Simulation summary

crystal & functional & remark & form. energy [eV atom⁻¹] \\
\hline
non-crystalline Al$_{0.5}$Ta$_{0.33}$Si$_{0.1}$Sr$_{0.07}$O$_{1.845}$ & DFT-r2SCAN & a learned potential made the glass & -3.058 \\
amorphous Ge37Se44.1Te18.9 & r²SCAN+D3 & a learned potential made the glass & -0.112 \\
non-crystalline silicon lanthanum titanium oxynitride (La/(Si+La+Ti) = 0.42, Ti/(Si+La+Ti) = 0.09, N/(N+O) = 0.36) & DFT-r2SCAN & a learned potential made the glass & -2.591 \\
non-crystalline aluminum silicon oxynitride (Si/(Al+Si) = 0.4, N/(N+O) = 0.35) & DFT-r2SCAN & a learned potential made the glass & -2.304 \\
amorphous Si38Y33Sr20Ti9 oxide & DFT-r2SCAN & a learned potential made the glass & -3.349 \\
amorphous Ge32Sb9Si9Se32S18 & r²SCAN+D3 & a learned potential made the glass & -0.202 \\
non-crystalline silicon aluminum scandium oxynitride (Al/(Si+Al+Sc) = 0.1, Sc/(Si+Al+Sc) = 0.06, N/(N+O) = 0.09) & DFT-r2SCAN & a learned potential made the glass & -2.759 \\
non-crystalline Ge$_{0.28}$Si$_{0.2}$Te$_{0.52}$ & r²SCAN+D3 & a learned potential made the glass & 0.058 \\
non-crystalline Si$_{0.82}$Al$_{0.11}$Ti$_{0.07}$O$_{1.94}$ & DFT-r2SCAN & a learned potential made the glass & -2.932 \\
non-crystalline Al$_{0.75}$Mg$_{0.19}$Si$_{0.06}$O$_{1.435}$ & DFT-r2SCAN & a learned potential made the glass & -3.066 \\
non-crystalline silicon aluminum titanium oxynitride (Al/(Si+Al+Ti) = 0.3, Ti/(Si+Al+Ti) = 0.09, N/(N+O) = 0.07) & DFT-r2SCAN & a learned potential made the glass & -2.821 \\
non-crystalline Si$_{0.95}$Sc$_{0.05}$O$_{1.98}$ & DFT-r2SCAN & a learned potential made the glass & -2.955 \\
non-crystalline silicon lanthanum aluminum oxynitride (La/(Si+La+Al) = 0.13, Al/(Si+La+Al) = 0.05, N/(N+O) = 0.19) & DFT-r2SCAN & a learned potential made the glass & -2.615 \\
amorphous Si14Ga6Te80 & r²SCAN+D3 & a learned potential made the glass & 0.008 \\
non-crystalline magnesium silicon oxynitride (Si/(Mg+Si) = 0.36, N/(N+O) = 0.08) & DFT-r2SCAN & a learned potential made the glass & -2.742 \\
amorphous Mg55Si37Ta8 oxynitride with 8% N & DFT-r2SCAN & a learned potential made the glass & -2.767 \\